First-principles data

| compound | space group | system | theory | result |
|---|---|---|---|---|
| La3Sc2Ge3 | P6_3/mcm, hexagonal | Hf replacing Sc, 1 in every 8 substituted | DFT-r2SCAN | substitution energy 0.82 eV |
| Zr2Pt12CuAg | I4/mmm, tetragonal | - | DFT-r2SCAN | density of states within about 0.4 eV of the Fermi level 0.770 states/eV per atom; energy of mixing from ZrPt6Cu and ZrPt6Ag in the P4/mmm structure 4.525 meV/atom |
| monazite-type anhydrous calcium sulfate | - | neutral O self-interstitial, 24-atom supercell, referenced to the pure elements | r²SCAN+rVV10 | formation energy 2.69 eV |
| LaY3Zn3Ga | R3m, rhombohedral | - | DFT-PBEsol | volume 22.7 Å³/atom |